Compound	Symmetry	System	Functional	Remark	Result	experiment
La2Ag4ZnIn3	Amm2	-	DFT-PBEsol	doubtful	density of states within about 0.2 eV of the Fermi energy 0.655 states/eV per atom	-
Pb₂Fe₂OS₂F₂	I4/mmm, No. 139	-3% biaxial strain in the (001) plane	DFT-PBEsol	-	density of states within about 0.2 eV of the Fermi energy 0.580 states/eV per atom; spin polarization near EF -25.95 %; largest single-site spin moment (m_max) 2.650 μB; strain-induced change in total energy 15.26 meV/atom; average in-plane stress (tensile positive) -4.894 GPa	-
Nb₂V₃Fe	R3̄m, No. 166	-3% biaxial strain in the (0001) plane	SCAN	-	density of states within about 0.2 eV of the Fermi energy 0.918 states/eV per atom	-
Zr₂Zn₂GaSn	P6̄m2, No. 187	-	DFT-PBEsol	-	density of states within about 0.2 eV of the Fermi energy 0.300 states/eV per atom; GH 66.28 GPa; Young's modulus (Voigt–Reuss–Hill average) 167.0 GPa; C11 207.8 GPa; C12 80.49 GPa; C13 81.42 GPa	-
TaPt	Pmma	-	DFT (LDA)	-	density of states within about 0.2 eV of the Fermi energy 0.765 states/eV per atom; avg. Fermi velocity vF 4.200 10⁵ m/s	-
WP2	C2/m	-3% biaxial strain in the (100) plane	rMS-RPBEl	-	density of states within about 0.2 eV of the Fermi energy 0.292 states/eV per atom; strain-induced change in total energy 35.52 meV/atom; average in-plane stress (tensile positive) -13.31 GPa	-
ZrAu₆Al	P4/mmm, No. 123	-	rSCAN	-	density of states within about 0.2 eV of the Fermi energy 0.553 states/eV per atom	-
InSnSb	F4̄3m, No. 216	-	LDA+SOC	-	density of states within about 0.2 eV of the Fermi energy 0.666 states/eV per atom; avg. Fermi velocity vF 8.226 10⁵ m/s	-
Sc₃Au₂Zn	P4/mmm, No. 123	-	DFT-r2SCAN	-	density of states within about 0.2 eV of the Fermi energy 0.649 states/eV per atom; GH 43.79 GPa; Young's modulus (Voigt–Reuss–Hill average) 114.9 GPa; C11 141.0 GPa; C12 83.47 GPa; C13 84.37 GPa	-
TiAlCu₂	P4/nmm, No. 129	-	DFT (LDA)	-	density of states within about 0.2 eV of the Fermi energy 0.618 states/eV per atom	-
GdIr	P6₃/mmc, No. 194	-	HISS	-	density of states within about 0.2 eV of the Fermi energy 0.304 states/eV per atom; spin polarization near EF 32.20 %; largest single-site spin moment (m_max) 7.068 μB	-
MgScZnNi	F4̄3m, No. 216	-	DFT-PBEsol	-	density of states within about 0.2 eV of the Fermi energy 0.637 states/eV per atom; avg. Fermi velocity vF 5.080 10⁵ m/s; GH 42.76 GPa; Young's modulus (Voigt–Reuss–Hill average) 110.8 GPa; C11 123.9 GPa; C12 73.43 GPa	-
TiNb2Ga	P42/mmc	-	optB88-vdW	-	density of states within about 0.2 eV of the Fermi energy 1.369 states/eV per atom	-
RbNaIn₂Si₂	P4mm, No. 99	on the lattice of KNaIn2Si2	DFT-r2SCAN	-	density of states within about 0.2 eV of the Fermi energy 0.179 states/eV per atom	-
TaPd₂P₂	P3̄m1, No. 164	on the lattice of ZrPd2P2	DFT-PBEsol	-	density of states within about 0.2 eV of the Fermi energy 0.521 states/eV per atom; orientationally averaged unscreened plasma frequency 4.814 eV; basal-plane Drude plasma energy ħω_p 4.634 eV; unscreened plasma frequency along c 5.155 eV; ρ0λ averaged over transport directions 11.91 10⁻¹⁶ Ω m²; ρλ perpendicular to the c-axis 12.55 10⁻¹⁶ Ω m²	-
ZrTiTe₄	P2/m, No. 10	+1.8% shear strain between [010] and [100]	vdW-DF3-opt1	doubtful	density of states within about 0.2 eV of the Fermi energy 0.357 states/eV per atom	-
D03 triiron aluminide	-	-	DFT-PBEsol	-	density of states within about 0.2 eV of the Fermi energy 0.894 states/eV per atom; avg. Fermi velocity vF 2.378 10⁵ m/s; spin polarization near EF -32.17 %; largest single-site spin moment (m_max) 2.351 μB	ordered moment = 2.14 μB (for Fe, Fe I site)
LaScPt₂Zn	I4̄m2, No. 119	-	DFT (LDA)	-	density of states within about 0.2 eV of the Fermi energy 0.729 states/eV per atom	-
Pt8NiPd	P4/m	+1.6% biaxial strain in the (001) plane, other dimensions held	HSEsol	-	density of states within about 0.2 eV of the Fermi energy 0.512 states/eV per atom; spin polarization near EF -36.36 %; largest single-site spin moment (m_max) 1.457 μB	-
W2V3C5	P-6m2	-	DFT-HSE06	-	density of states within about 0.2 eV of the Fermi energy 0.512 states/eV per atom	-
cobalt(II) telluride (CoTe)	P6₃/mmc, No. 194	-	DFT-PBEsol	-	density of states within about 0.2 eV of the Fermi energy 0.774 states/eV per atom; avg. Fermi velocity vF 3.664 10⁵ m/s; GH 59.09 GPa; Young's modulus (Voigt–Reuss–Hill average) 154.8 GPa; C11 219.8 GPa; C12 99.67 GPa	-
Ca2AlSi	Amm2	on the lattice of Ca2GaSi	DFT-PBEsol	-	density of states within about 0.2 eV of the Fermi energy 0.373 states/eV per atom; avg. Fermi velocity vF 3.815 10⁵ m/s; orientationally averaged unscreened plasma frequency 2.576 eV; ρ0λ averaged over transport directions 31.69 10⁻¹⁶ Ω m²	-
Si₃C	C2/m, No. 12	-1.5% biaxial strain in the (001) plane	optB86b-vdW	-	density of states within about 0.2 eV of the Fermi energy 0.267 states/eV per atom	-
SrInN	P4/nmm	-	DFT-PBEsol	-	density of states within about 0.2 eV of the Fermi energy 0.173 states/eV per atom	-